First-principles data

When Mg₂PdIn₂ (No. 139) is calculated with r²SCAN+rVV10, for the best-conducting or the mean polarisation, the lowest plasmon energy (best-conducting or mean polarization) is 11.36 eV.

We ran PBEsol, for the best-conducting or the mean polarisation on NaHg (No. 51) (wavelength: 800, thickness: 10) and found that its lowest plasmon energy (best-conducting or mean polarization) is 1.96 eV.

When ZrGeSb (No. 62) is calculated with r²SCAN, for the best-conducting or the mean polarisation, the lowest plasmon energy (best-conducting or mean polarization) is 17.23 eV.

We ran r²SCAN+rVV10, for the best-conducting or the mean polarisation on NaSc₄Se₅ (No. 166) and found that its lowest plasmon energy (best-conducting or mean polarization) is 1.78 eV.

We ran r²SCAN, for the best-conducting or the mean polarisation on CaRh₂B₂ (No. 70) and found that its lowest plasmon energy (best-conducting or mean polarization) is 13.11 eV.

When LiZnGe (No. 129) (wavelength: 633, thickness: 10) is calculated with PBEsol, for the best-conducting or the mean polarisation, the lowest plasmon energy (best-conducting or mean polarization) is 2.14 eV.

We ran r²SCAN, for the best-conducting or the mean polarisation on LuCoC₂ (No. 38) and found that its lowest plasmon energy (best-conducting or mean polarization) is 15.68 eV.

When SrRe2P2 (I4/mmm) is calculated with r²SCAN, for the best-conducting or the mean polarisation, the lowest plasmon energy (best-conducting or mean polarization) is 18.04 eV.

We ran PBEsol, for the best-conducting or the mean polarisation on ScSn₄ (No. 63) (wavelength: 633, thickness: 10) and found that its lowest plasmon energy (best-conducting or mean polarization) is 13.86 eV.

When ThB2 (P6/mmm) is calculated with r²SCAN, for the best-conducting or the mean polarisation, the lowest plasmon energy (best-conducting or mean polarization) is 16.84 eV.

We ran r²SCAN, for the best-conducting or the mean polarisation on SrCu₄P₂ (No. 166) (remark: above a zero of ε1 at 0.75 eV that is too damped to count) and found that its lowest plasmon energy (best-conducting or mean polarization) is 15.37 eV.

We ran PBEsol, for the best-conducting or the mean polarisation on Sr₂Pt (No. 225) (wavelength: 633, thickness: 10) and found that its lowest plasmon energy (best-conducting or mean polarization) is 2.74 eV.